DFT results

Task: estimate the scalar-relativistic CCSD(T) result for the isolated neutral Xe–La diatomic system (lowest electronic state found, relative to the separate atoms) (remark: not checked against measurements).
Answer: pair potential V(r) at r = 0.4 Å 7436.7 eV, pair potential V(r) at r = 0.45 Å 5316.1 eV, pair potential V(r) at r = 0.5 Å 3836.7 eV, pair potential V(r) at r = 0.6 Å 2107.3 eV, pair potential V(r) at r = 0.7 Å 1287.1 eV and pair potential V(r) at r = 0.8 Å 816.2 eV

Task: estimate the scalar-relativistic MP2 result for the isolated neutral Al–Al diatomic system (lowest electronic state found, relative to the separate atoms) (remark: not checked against measurements).
Answer: pair potential V(r) at r = 0.8 Å 105.5 eV, pair potential V(r) at r = 0.9 Å 68.63 eV, pair potential V(r) at r = 1 Å 46.92 eV, pair potential V(r) at r = 1.1 Å 33.34 eV, pair potential V(r) at r = 1.2 Å 24.29 eV and pair potential V(r) at r = 1.3 Å 17.72 eV

Task: estimate the scalar-relativistic r2SCAN result for the isolated neutral N–Xe diatomic system (lowest electronic state found, relative to the separate atoms) (remark: not checked against measurements).
Answer: pair potential V(r) at r = 0.2 Å 7024.4 eV, pair potential V(r) at r = 0.25 Å 4339.7 eV, pair potential V(r) at r = 0.3 Å 2861.5 eV, pair potential V(r) at r = 0.35 Å 1996.2 eV, pair potential V(r) at r = 0.4 Å 1444.6 eV and pair potential V(r) at r = 0.45 Å 1062.2 eV

Task: estimate the scalar-relativistic MP2 result for the isolated neutral Rh–Ta diatomic system (lowest electronic state found, relative to the separate atoms) (remark: not checked against measurements).
Answer: pair potential V(r) at r = 1 Å 215.2 eV

Q: What does scalar-relativistic r2SCAN give for the isolated neutral As–Xe diatomic system (lowest electronic state found, relative to the separate atoms) (remark: not checked against measurements)?
A: The pair potential V(r) at r = 0.7 Å is 873.4 eV, the pair potential V(r) at r = 0.8 Å is 533.0 eV, the pair potential V(r) at r = 0.9 Å is 331.6 eV, the pair potential V(r) at r = 1 Å is 214.4 eV, the pair potential V(r) at r = 1.1 Å is 143.6 eV and the pair potential V(r) at r = 1.2 Å is 98.47 eV.

Task: estimate the scalar-relativistic LDA result for the isolated neutral Mg–Sb diatomic system (lowest electronic state found, relative to the separate atoms) (remark: not checked against measurements).
Answer: pair potential V(r) at r = 0.6 Å 673.0 eV, pair potential V(r) at r = 0.7 Å 418.3 eV, pair potential V(r) at r = 0.8 Å 263.0 eV, pair potential V(r) at r = 0.9 Å 163.5 eV, pair potential V(r) at r = 1 Å 103.2 eV and pair potential V(r) at r = 1.1 Å 67.00 eV

Task: estimate the scalar-relativistic PBE0 result for the isolated neutral Ti–Au diatomic system (lowest electronic state found, relative to the separate atoms) (remark: not checked against measurements).
Answer: pair potential V(r) at r = 0.3 Å 9737.7 eV, pair potential V(r) at r = 0.35 Å 6516.6 eV, pair potential V(r) at r = 0.4 Å 4463.2 eV, pair potential V(r) at r = 0.45 Å 3139.4 eV, pair potential V(r) at r = 0.5 Å 2272.7 eV and pair potential V(r) at r = 0.6 Å 1263.2 eV

Task: estimate the scalar-relativistic PBE0 result for an isolated pair of neutral Sc and Rh atoms (lowest electronic state found, relative to the separate atoms) (remark: not checked against measurements).
Answer: pair potential V(r) at r = 0.25 Å 9776.1 eV, pair potential V(r) at r = 0.3 Å 6516.8 eV, pair potential V(r) at r = 0.35 Å 4374.7 eV, pair potential V(r) at r = 0.4 Å 3049.1 eV, pair potential V(r) at r = 0.45 Å 2195.3 eV and pair potential V(r) at r = 0.5 Å 1618.4 eV